First-principles data

Q: What does rev-vdW-DF2 give for Pb2Si3C4Ge (No. 156) ((0001) in-plane biaxial strain of +1.5%)?
A: The ε_zz (z normal to the (0001) plane) is -0.135 %.

Task: estimate the DFT (PBEsol) result for Sr6GaN5 (No. 193) ((0001) in-plane biaxial strain of +3%).
Answer: ε_zz (z normal to the (0001) plane) -1.191 %

Q: What does rev-vdW-DF2 give for GeBi4Te7 (No. 164) ((0001) in-plane biaxial strain of +1.5%)?
A: The ε_zz (z normal to the (0001) plane) is -1.683 %.

Q: What does r2SCAN meta-GGA give for Co3Ni4Cu3 (No. 156) ((0001) in-plane biaxial strain of +2%)?
A: The ε_zz (z normal to the (0001) plane) is -1.199 %.

Task: estimate the DFT-LDA result for InGa3O6 (No. 146) ((0001) in-plane biaxial strain of +3%).
Answer: ε_zz (z normal to the (0001) plane) -2.460 %

Q: What does DFT (PBEsol) give for V2CO (R-3m) (-3% biaxial strain in the (0001) plane)?
A: The ε_zz (z normal to the (0001) plane) is 2.479 %.

Q: What does DFT (PBE) give for LuAlO3 (R3m) (-2% biaxial strain in the (0001) plane)?
A: The ε_zz (z normal to the (0001) plane) is 2.023 %.

Q: What does rev-vdW-DF2 give for hexagonal GeSb4Te7 (P-3m1) (+2% biaxial strain in the (0001) plane)?
A: The ε_zz (z normal to the (0001) plane) is -2.147 %.